{"compound": "4H-SiC", "system": "complex of an aluminum atom occupying a silicon lattice site and hydrogen in an interstitial position, 4H polytype, charge -1, spin 1/2, on the quasi-cubic site of Si, about Cs symmetry, nucleus: Al with 4 C at 1.97 to 1.99 Å, part of the defect, 2.38 Å from the atom with the most spin", "method": "DFT-HSE06", "remark": "this charge is never the stable one", "²⁷Al nuclear quadrupole coupling constant (NQCC) [MHz]": -1.24, "nuclear quadrupole coupling asymmetry η": 0.47, "Voronoi spin population of the atom [electrons]": 0.007, "s contribution to the site's PAW-sphere spin magnetisation [electrons]": 0.003, "Np↑ − Np↓ in the atom's PAW sphere [electrons]": 0.003}
{"compound": "α-Al2O3", "space_group": "R-3c, #167", "system": "carbon atom occupying an aluminum lattice site, charge 0, spin 1/2, about C3 symmetry, nucleus: Al with 6 O at 1.83 to 1.97 Å, 2.95 Å from the atom with the most spin, mean of 3 alike", "method": "PBEsol on HSE06 geometries", "²⁷Al nuclear quadrupole coupling constant (NQCC) [MHz]": 5.47, "Voronoi spin population of the atom [electrons]": 0.004}
{"compound": "atomic Co adlayer on cobalt (0001)", "system": "A = 0.85 nm²", "method": "r²SCAN+rVV10//rev-vdW-DF2", "remark": "not checked against measurements; its magnetic state may differ from rev-vdW-DF2's", "adlayer formation energy per adsorbate at 18.8/nm², with bulk Co as the reference state [eV]": 0.05}
{"compound": "acetone adsorbed on bare RuO2(110)", "system": "associative (non-dissociative) adsorption at 0.85 nm⁻²", "method": "r²SCAN+rVV10", "remark": "the slab's magnetism is unchecked; the slab's magnetism is probably much exaggerated", "surface deformation energy [eV]": 0.09, "deformation energy of the adsorbate [eV]": 0.10, "interaction energy of the deformed adsorbate and surface [eV]": -1.86, "nonlocal correlation contribution to the adsorption energy (dispersion) [eV]": -0.37}
{"compound": "removal of one chlorine atom from an isolated CH2FCl molecule to leave CH2F", "method": "CCSD(T)//ωB97X-D3(BJ)", "remark": "not checked against measurements", "bond dissociation energy at 0 K [eV]": 3.57}
{"compound": "a-HfO2 (6.7 OH/nm²)", "system": "(cyclopentadienyl)tris(dimethylamido)hafnium adsorbed on a full inhibitor layer of HCOOH (bound by HCOOH + OH* → CHO2* + H2O; 6.7 per nm²), less one molecule per cell,, supercell area of 1.19 nm²", "method": "transition-state theory on HSE06-D3(BJ)//r²SCAN+rVV10", "remark": "not checked against measurements; one patch of a glass that a learned potential made; with estimated vibrations", "molecular desorption activation energy from the local Arrhenius slope at 250 °C [eV]": 0.99, "log10[k_des,mol (s⁻¹)] at 150 °C": 7.3, "log10[k_des,mol (s⁻¹)] at 250 °C": 9.6, "log10[k_des,mol (s⁻¹)] at 350 °C": 11.1}
{"compound": "gaseous In(SH)3⁻", "system": "doublet, anion of: tris(sulfanyl)indium", "method": "ωB97X-D3(BJ)", "q_Hirshfeld(In) [e]": 0.14, "Hirshfeld charge on each SH ligand [e]": -0.38, "Hirshfeld ρs(In)": 0.66, "Hirshfeld spin population on each sulfanyl ligand": 0.12}
{"compound": "Si–N bond cleavage by F⁻ in the silicon nitride cluster model Si(NHSiH3)2(NH2)-NH2 in aqueous solution", "system": "3 extra explicit H2O, [etchant] = 1 M, associative pathway", "method": "ωB97M-V/SMD//B3LYP-D4", "remark": "this method missed its lab check; ωB97M-V's Si-N barriers are far below those from measured etch rates", "Δ‡G at 25 °C (greatest increase from the reactants or any preceding local minimum) [kJ/mol]": 58.9, "decadic logarithm of the Eyring–Polanyi rate per bond in s⁻¹ at 25 °C with etchant at 1 mol dm⁻³": 2.5, "per-bond log_10(k_TST/L mol⁻¹ s⁻¹) at 25 °C in the dilute limit": 2.5}
{"compound": "amorphous In-Zn oxide (In:Zn = 5:1)", "system": "O atom (bonded to 4 In; 2.62 Å from the defect) at interstitial H (charge +1; as a hydroxyl; nearest metals In at 2.4 Å, In at 2.5 Å, In at 2.6 Å, In at 2.8 Å and In at 3.3 Å)", "method": "LAK on r²SCAN geometries", "remark": "such values missed their lab check; a learned potential made the glass", "electric quadrupole coupling constant C_Q of the O-17 nucleus [MHz]": 1.43}
{"compound": "Au", "space_group": "Fm-3m", "system": "free-standing 1.43 nm thick (111) film, 6 atomic layers", "method": "DFT-r2SCAN", "separation of atomic planes 1 and 2 from the top after relaxation [Å]": 2.404, "separation of atomic planes 2 and 3 from the top after relaxation [Å]": 2.362, "separation of atomic planes 3 and 4 from the top after relaxation [Å]": 2.352}
{"compound": "Cu(111) with 4.6×10¹⁴ cm⁻² Cl adsorbed on the terrace", "system": "etch step *CuCl + *Cl → CuCl2(g) (the Cu is an adatom, and takes Cl from the terrace), cell area 0.88 nm²", "method": "RPBE//r²SCAN+rVV10", "remark": "not checked against measurements; its electronic state is in doubt; the open-shell product is less sure", "reaction energy including product desorption [eV]": 1.30, "desorption energy of the gaseous reaction product [eV]": 1.78}
{"compound": "Pca2₁ HfO2 with Sc on 6.25% and Ta on 6.25% of the cation sites", "system": "stress-free, one Hf28Sc2Ta2O64 SQS, monodomain, 1 = long axis, 3 = polarization direction with fluorite as the nonpolar reference", "method": "DFT-PBEsol", "remark": "not checked against measurements", "elastic stiffness C11 [GPa]": 384, "elastic stiffness C22 [GPa]": 395, "elastic stiffness C33 [GPa]": 386, "elastic stiffness C23 [GPa]": 129, "elastic stiffness C13 [GPa]": 114, "elastic stiffness C12 [GPa]": 149}
{"compound": "interstitial Ir in amorphous Si3N4", "system": "charge: 0, configurational average over supercells", "method": "DD-PBE0 on r²SCAN geometries", "remark": "not checked against measurements; a learned potential made the glass; the guest binds to a flaw of the glass in some cells", "barrier to diffuse 10 Å from its lowest-energy site [eV]": 3.89}
{"compound": "gas-phase reaction IrCl(CO)2 → Ir(CO)2 + Cl", "method": "a collision-limit estimate on ωB97M(2)//PBE0-D3(BJ)", "remark": "not checked against measurements; spin-orbit coupling is treated only roughly", "log10 of the upper-bound first-order rate constant (s⁻¹) in the high-pressure limit at 200 °C": -26.9, "log10 of the upper-bound first-order rate constant (s⁻¹) in the high-pressure limit at 300 °C": -19.4, "log10 of the upper-bound first-order rate constant (s⁻¹) in the high-pressure limit at 400 °C": -14.2}
{"compound": "Si-N hydrolysis in Si(NH2)2(OH)-NHSiH3 (SiN cluster model, aqueous, F⁻-assisted)", "system": "3 extra explicit H2O, [etchant] = 1 M, associative pathway", "method": "ωB97M-V/C-PCM//B3LYP-D4", "remark": "this method missed its lab check; the change with temperature is unreliable; ωB97M-V's Si-N barriers are far below those from measured etch rates", "decadic logarithm of the Eyring–Polanyi rate per bond in s⁻¹ at 80 °C with etchant at 1 mol dm⁻³": -0.7}
{"compound": "Ba–Hf pair (neutral atoms, isolated)", "system": "head-on impact, CM-frame energies, lowest electronic state obtained", "method": "scalar-relativistic ωB97M-V", "remark": "not checked against measurements", "turning-point distance for a collision energy of 1000 eV [Å]": 0.750, "turning-point distance for a collision energy of 3000 eV [Å]": 0.554}